Simulation summary

BaCoSiO6 in P312 (on the lattice of BaIrSiO6) was studied in HSE06 hybrid DFT, where its largest atomic spin magnetic moment equals 2.164 Bohr magnetons.